We ran r2SCAN+D3(BJ) on a sheet of monoclinic PtTeSe4 (No. 12) (1 ML) and found that its formation energy is -0.06 eV/atom. We ran vdW-DF2 on a neutral native Au interstitial (Au_{i}) in tetragonal Y2Pt3AuAl4 (No. 115) (supercell size: 30 atoms) and found that its density of states within about 0.4 eV of the Fermi level is 0.511 states/eV per atom. We ran HSE06 on Ir substituting for Co (Ir_{Co}) (3-fold site) in orthorhombic Co5B2Si (No. 69) (substituted fraction x = 1/20) (remark: doubtful: the cell isn't fully relaxed) and found that its density of states within about 0.4 eV of the Fermi level is 0.163 states/eV per atom, its spin polarisation near the Fermi level is 17.58 %, its net spin moment of the cell is 28.05 μB and its largest spin moment on one atom is 1.747 μB. We ran HSE06 on a neutral Ti-on-Mn antisite in TiMn2S6 (P-3m1) (36-atom cell) and found that its calculated gap between filled and empty levels is 0.193 eV, its net spin moment of the cell is 21 μB and its largest spin moment on one atom is 3.292 μB.